[r2SCAN+U+rVV10] TiN2O6 [P-31c]: net moment = 0.00 μB/atom
[r2SCAN+U+rVV10] MnK2Br4Cl2 [C2/m]: net moment = 0.00 μB/atom
[r2SCANh] β-KSiH3: net moment = 0.00 μB/atom
[r2SCAN] Y7Ge [C2/m] (remark: the magnetic order is undecided): net moment = 0.00 μB/atom
[r2SCAN+rVV10] ordered Mg0.5Cd0.5As4 [P-1]: net moment = 0.00 μB/atom
[r2SCAN+rVV10] Al3LaTe6 [P2]: net moment = 0.00 μB/atom
[r2SCAN] WSi2B2 [Aea2]: net moment = 0.00 μB/atom
[r2SCAN] Mn2Rh3O7(OH) [P21/m]: net moment = 0.00 μB/atom
[r2SCAN+rVV10] Al2Ga2In2Mn3Te12 [Pmm2]: net moment = 0.00 μB/atom
[r2SCAN] Ga3Mn5 [P4/mmm]: net moment = 0.00 μB/atom
[r2SCAN] Fe3H [I4/mmm]: net moment = 1.94 μB/atom
[r2SCAN+rVV10] CuInGe2P4 [P212121]: net moment = 0.00 μB/atom
[r2SCAN+rVV10] KSb [P21/c]: net moment = 0.00 μB/atom
[r2SCAN+U] Mn3SiO8 [C2/c]: net moment = 0.00 μB/atom
[r2SCAN] Ga2InLaO6 [Ibca]: net moment = 0.00 μB/atom
[r2SCAN] Be2SiO2NF [P21/m]: net moment = 0.00 μB/atom